formula, space group, system, functional, remark, result
Ga₂Si₂O₇, "P2₁/c, #14", -, DFT-r2SCAN, without LO-TO splitting, top zone-centre optical mode 1197 cm⁻¹
Sr24Hf5SbO36, P-3, -, r²SCAN0, the magnetic order is undecided, maximum atomic magnetic moment μ_max 0.16 μB; μ_0M_s 0.01 T
Ag8Zn15Ga8SnS32, I-4, -, r²SCANh, -, calculated SOC-corrected band gap 1.76 eV; ρ_calc 4.41 g/cm3; E_compound − E_competing phases 30 meV per atom
NbLi₈O₆, "P1̄, #2", -, DFT-HSE06, -, calculated bandgap 1.95 eV
TlSc₃B, "Pm3̄m, #221", (310) surface plane, DFT-PBEsol, -, surface energy 1.54 J m⁻²
In4SnSe4, Pa-3, -, DFT-r2SCAN, -, incompressibility 27 GPa
dibromodichlorosilane (SiBr₂Cl₂), "P2₁/c, #14", -, DFT-HSE06, -, calculated bandgap 5.91 eV
PtMgLiSb, "F4̄3m, #216", -, r²SCAN+rVV10, -, heat of formation -0.65 eV/atom
LaSiTe₃, "P2₁/c, #14", -, r²SCAN+rVV10, -, magnetic moment 0.00 Bohr magnetons per atom
Fe3Co, P4/mmm, -, r²SCAN+rVV10, -, crystal elongation from the Wulff construction 1; equilibrium crystal shape (ECS) flatness 1; average surface energy of the equilibrium crystal shape 3.082 J m⁻²; formation energy of a 5 nm nanoparticle 0.141 eV/atom; sphericity of the Wulff shape 0.98
stannite CZTS, -, lithium interstitial defect, "the study of a defect (r²SCAN, against HSE06's band edges)", -, "defect formation energy (DFE) with E_F at the center of the band gap, under defect-favoring growth conditions 0.93 eV; interstitial formation energy at mid-gap (elemental reference) -0.98 eV"
AuZr₃S, "Cmcm, #63", -, r²SCAN+rVV10, -, mean atomic volume 20.0 Å3/atom
Ca₇GeTa₁₂O₃₈, "R3, #146", (101̄0) surface plane, DFT-r2SCAN, -, surface energy 0.94 J m⁻²
orthorhombic MnNiGe, Pnma, (112) surface, DFT-r2SCAN, -, surface energy 1.40 J m⁻²
GaCaH₅, "P2₁, #4", -, G0W0@r²SCAN, -, calculated electronic energy gap E_g in the G0W0 approximation 6.78 eV
SrMgAg2, Pnma, -, r²SCAN+rVV10, -, ρ_calc 5.44 g/cm3; E_compound − E_competing phases 39 meV per atom; energy of cohesion 2.71 eV/atom; Fermi-level density of states 0.48 per eV per atom
SbSiTe3, R-3, -, DD-RSH-CAM with spin-orbit coupling, -, calculated E_g^dir − E_g (DD-RSH-CAM) 0.00 eV
Zn₇CaSr₁₆P₁₆, "P1, #1", -, HSEsol, -, calculated SOC-corrected band gap 1.57 eV; ρ_calc 3.95 g/cm3; E_compound − E_competing phases 14 meV per atom
Co₆Ge₂Si, "Amm2, #38", -, DFT-r2SCAN, -, mean atomic volume 11.4 Å3/atom
NiSc, "Pm3̄m, #221", -, DFT-r2SCAN, -, lowest antisite pair formation energy 2.41 eV
RhCaGe, "P4/nmm, #129", -, DFT-r2SCAN, -, heat of formation -0.82 eV/atom
BiAlCdTe, "R3m, #160", (011̄5) surface plane, DFT-r2SCAN, may be polar, surface energy 0.46 J m⁻²
Sn₂IrLi, "Cmcm, #63", -, DFT-r2SCAN, -, incompressibility 88 GPa
CdHgMg₂S₄, "Pc, #7", -, "the study of doping limits (r²SCAN+rVV10, against HSE06's band edges)", -, E_pin(p-type) − E_VBM 0.45 eV; depth of the n-type pinning level below the bottom of the conduction band 0.09 eV; doping limit (lesser of n-type and p-type) 0.09 eV